First-principles data

With r2SCAN, we obtain for V2WAl intermetallic in P4/mmm an absorption of a small sphere in water (400 to 700 nm) of 11 μm²/μm³ and an absorption of a small sphere in water (700 to 1350 nm) of 2.9 μm²/μm³.
Calculations on RaCaAs2 in P-6m2 with r2SCAN+rVV10 yield an absorption of a small sphere in water (400 to 700 nm) of 4.5 μm²/μm³ and an absorption of a small sphere in water (700 to 1350 nm) of 0.78 μm²/μm³.
Calculations on Zr2Ni9Al intermetallic in P4/mmm with r2SCAN yield an absorption of a small sphere in water (400 to 700 nm) of 10 μm²/μm³ and an absorption of a small sphere in water (700 to 1350 nm) of 2.1 μm²/μm³.
With r2SCAN+rVV10, we obtain for the lanthanum scandium telluride La3ScTe4 in Cmmm an absorption of a small sphere in water (400 to 700 nm) of 17 μm²/μm³ and an absorption of a small sphere in water (700 to 1350 nm) of 24 μm²/μm³.
With r2SCAN, we obtain for Mg3Ni2Sn2 intermetallic in R-3m an absorption of a small sphere in water (400 to 700 nm) of 14 μm²/μm³ and an absorption of a small sphere in water (700 to 1350 nm) of 6.5 μm²/μm³.
Calculations on BaLaPd2Ga2 in P-3m1 with r2SCAN yield an absorption of a small sphere in water (400 to 700 nm) of 31 μm²/μm³ and an absorption of a small sphere in water (700 to 1350 nm) of 5.6 μm²/μm³.
With r2SCAN, we obtain for HfTi4Cu intermetallic in P4/mmm an absorption of a small sphere in water (400 to 700 nm) of 17 μm²/μm³ and an absorption of a small sphere in water (700 to 1350 nm) of 4.0 μm²/μm³.
Calculations on ScMgPd4Ga2 intermetallic in R-3m with r2SCAN yield an absorption of a small sphere in water (400 to 700 nm) of 23 μm²/μm³ and an absorption of a small sphere in water (700 to 1350 nm) of 7.0 μm²/μm³.
With r2SCAN, we obtain for LuCu2 intermetallic in Imma an absorption of a small sphere in water (400 to 700 nm) of 25 μm²/μm³ and an absorption of a small sphere in water (700 to 1350 nm) of 3.4 μm²/μm³.
Calculations on WC-type ZrS with r2SCAN yield an absorption of a small sphere in water (400 to 700 nm) of 13 μm²/μm³ and an absorption of a small sphere in water (700 to 1350 nm) of 2.9 μm²/μm³.
With r2SCAN, we obtain for La2Ni4SbP3 in P-4m2 an absorption of a small sphere in water (400 to 700 nm) of 16 μm²/μm³ and an absorption of a small sphere in water (700 to 1350 nm) of 7.4 μm²/μm³.
With r2SCAN, we obtain for LiYGa4 intermetallic in P-6m2 an absorption of a small sphere in water (400 to 700 nm) of 8.5 μm²/μm³ and an absorption of a small sphere in water (700 to 1350 nm) of 1.7 μm²/μm³.
With r2SCAN, we obtain for the barium thorium iridium oxide Ba2ThIrO6 in Fm-3m an absorption of a small sphere in water (400 to 700 nm) of 2.3 μm²/μm³ and an absorption of a small sphere in water (700 to 1350 nm) of 0.66 μm²/μm³.
Calculations on Y6PtCu5 intermetallic in Cmmm with r2SCAN yield an absorption of a small sphere in water (400 to 700 nm) of 30 μm²/μm³ and an absorption of a small sphere in water (700 to 1350 nm) of 6.2 μm²/μm³.
With r2SCAN, we obtain for Ca3In2Ga3 in Cmcm an absorption of a small sphere in water (400 to 700 nm) of 13 μm²/μm³ and an absorption of a small sphere in water (700 to 1350 nm) of 4.2 μm²/μm³.
Calculations on BaCoGa intermetallic in P4/nmm with r2SCAN+rVV10 yield an absorption of a small sphere in water (400 to 700 nm) of 25 μm²/μm³ and an absorption of a small sphere in water (700 to 1350 nm) of 7.3 μm²/μm³.
Calculations on EuIn2P2 in P63/mmc with r2SCAN+rVV10 yield an absorption of a small sphere in water (400 to 700 nm) of 3.5 μm²/μm³ and an absorption of a small sphere in water (700 to 1350 nm) of 3.0 μm²/μm³.
Calculations on AgAu8Ga2 in C2/m with r2SCAN yield an absorption of a small sphere in water (400 to 700 nm) of 22 μm²/μm³ and an absorption of a small sphere in water (700 to 1350 nm) of 2.3 μm²/μm³.
With r2SCAN, we obtain for Ca2Au7 intermetallic in Cmcm an absorption of a small sphere in water (400 to 700 nm) of 26 μm²/μm³ and an absorption of a small sphere in water (700 to 1350 nm) of 4.6 μm²/μm³.
Calculations on the barium rhodium bismuth antimonide BaRhBiSb in Cmcm with r2SCAN+rVV10 yield an absorption of a small sphere in water (400 to 700 nm) of 21 μm²/μm³ and an absorption of a small sphere in water (700 to 1350 nm) of 8.3 μm²/μm³.
With r2SCAN, we obtain for YIrBN in P4/nmm an absorption of a small sphere in water (400 to 700 nm) of 17 μm²/μm³ and an absorption of a small sphere in water (700 to 1350 nm) of 7.4 μm²/μm³.
With r2SCAN, we obtain for the lanthanum palladium copper arsenide La2PdCu3As4 in P-4m2 an absorption of a small sphere in water (400 to 700 nm) of 15 μm²/μm³ and an absorption of a small sphere in water (700 to 1350 nm) of 5.9 μm²/μm³.
Calculations on Ga4BiAs3 in Amm2 with r2SCAN+rVV10 yield an absorption of a small sphere in water (400 to 700 nm) of 7.1 μm²/μm³ and an absorption of a small sphere in water (700 to 1350 nm) of 1.3 μm²/μm³.
With r2SCAN, we obtain for La2MgIr4As3 in P-4m2 an absorption of a small sphere in water (400 to 700 nm) of 12 μm²/μm³ and an absorption of a small sphere in water (700 to 1350 nm) of 5.8 μm²/μm³.
Calculations on Sm in Fm-3m with r2SCAN yield an absorption of a small sphere in water (400 to 700 nm) of 18 μm²/μm³ and an absorption of a small sphere in water (700 to 1350 nm) of 4.5 μm²/μm³.
Calculations on the barium lanthanum telluride BaLa4Te5 in C2/m with r2SCAN+rVV10 yield an absorption of a small sphere in water (400 to 700 nm) of 14 μm²/μm³ and an absorption of a small sphere in water (700 to 1350 nm) of 24 μm²/μm³.
With r2SCAN, we obtain for LuCdSn intermetallic in I4/mmm an absorption of a small sphere in water (400 to 700 nm) of 12 μm²/μm³ and an absorption of a small sphere in water (700 to 1350 nm) of 6.0 μm²/μm³.
With r2SCAN, we obtain for Sc5Pt4Si6 in Immm an absorption of a small sphere in water (400 to 700 nm) of 11 μm²/μm³ and an absorption of a small sphere in water (700 to 1350 nm) of 4.5 μm²/μm³.
With r2SCAN, we obtain for Ni2IrPd intermetallic in R-3m an absorption of a small sphere in water (400 to 700 nm) of 11 μm²/μm³ and an absorption of a small sphere in water (700 to 1350 nm) of 2.4 μm²/μm³.
With r2SCAN+rVV10, we obtain for AgTe5 in Cmcm an absorption of a small sphere in water (400 to 700 nm) of 11 μm²/μm³ and an absorption of a small sphere in water (700 to 1350 nm) of 2.4 μm²/μm³.
With r2SCAN, we obtain for IrPd3In4 in P4/mmm an absorption of a small sphere in water (400 to 700 nm) of 24 μm²/μm³ and an absorption of a small sphere in water (700 to 1350 nm) of 6.9 μm²/μm³.
With r2SCAN, we obtain for rock salt SnAs an absorption of a small sphere in water (400 to 700 nm) of 6.7 μm²/μm³ and an absorption of a small sphere in water (700 to 1350 nm) of 4.2 μm²/μm³.